Formula; System; Theory; Remark; Distance from Ti to its nearest atom [Å]
titanium interstitial in amorphous Si2N2O; in the +3 charge state, mean over the most stable site of each cell; r2SCAN; "this method missed its lab check; a learned potential made the glass; the guest binds to a flaw of the glass in some cells"; 1.86
titanium interstitial in amorphous HfO2; in the 0 charge state, mean over the most stable site of each cell; r2SCAN; "this method missed its lab check; a learned potential made the glass; an electronic state is unsure"; 2.02